First-principles data

Compound  System  Functional  Remark  Ionization energy [eV]
GeSb2Se2Te2  ultrathin sheet, uniaxial strain εxx = +0.75%, x ∥ shortest lattice vector  PBEsol  doubtful  5.65
Sb2Se2Te  ultrathin sheet, isotropic in-plane strain of +0.75%  PBEsol  doubtful  5.49
MoTe2  ultrathin sheet, isotropic in-plane strain of -0.5%  MS2  -  4.98
In6Se5S  ultrathin sheet, uniaxial strain εxx = +2%, x ∥ shortest lattice vector  r2SCAN+D3(BJ)  -  6.26
WMoS4  ultrathin sheet, uniaxially strained in-plane by -0.75%, normal to a shortest lattice vector  HSE06  -  6.27
SnAsSe  ultrathin sheet, keeping the GeAsSe lattice  PBEsol  -  5.04
BiSbS3  sheet, +1.5% uniaxial strain in its plane, at right angles to a shortest lattice vector  LDA  doubtful  6.01
Zr2S3Se  ultrathin sheet  LAK  -  6.64
SnSSe  sheet  r2SCAN+rVV10  doubtful  6.59
Ga2SeS  ultrathin sheet  PBEsol  doubtful  5.95
InGaSe3  sheet, -2% uniaxial strain in its plane, at right angles to a shortest lattice vector  PBEsol  doubtful  6.01
Al2SeS  ultrathin sheet  r2SCAN  -  6.32
Sb2O2ClBr  ultrathin sheet, uniaxially strained in-plane by +1.2%, normal to a shortest lattice vector  PBEsol  -  6.68
ZnHgBr4  sheet, +2.4% biaxial strain in its plane  PBEsol  -  6.89
WTe2  ultrathin sheet, uniaxial strain εxx = -1.5%, x ∥ shortest lattice vector  SCAN  -  4.80
GeSe  sheet  HSE06@PBE  -  4.77
AgBiCl4  ultrathin sheet  RPBE+D3  -  6.60
NbWReS6  sheet, +3.6% biaxial strain in its plane  PBE  -  5.52
InSbSeTe2  sheet  PBE  -  5.04
Sn3CdO4  ultrathin sheet, keeping the Sn3ZnO4 lattice  PBE  doubtful  5.29
NiBr2  sheet, on the lattice of NiCl2  HSE06  -  6.83
Ge2NCl  ultrathin sheet, isotropic in-plane strain of -1%  LDA  -  4.98
BiAs3Se2Te4  ultrathin sheet, keeping the BiSb3Se2Te4 lattice  HSE06  doubtful  5.70
ZrNBr  sheet  r2SCAN+rVV10  -  6.63